Computed values

| Compound | Space group | Case | Method | Remark | Highest optical phonon frequency at Γ [cm-1] |
|---|---|---|---|---|---|
| RbHS (rubidium hydrosulfide) | Cmcm | (001) biaxial strain, ε = +2% | DFT (r2SCAN) | without LO-TO splitting | 2641 |